First-principles data

lone Ca atom on free-standing trigonal-prismatic (1H) monolayer MoS2 with two O replacing the stacked S pair of one column, adsorbed state, 81-atom supercell of the sheet
functional: r2SCAN+rVV10
remark: the spin state depends on the k-mesh
highest occupied molecular orbital (HOMO) energy with respect to the vacuum on the atom's side of the sheet: -3.61 eV
energy of the lowest unoccupied state referenced to the atom-side vacuum level: -3.38 eV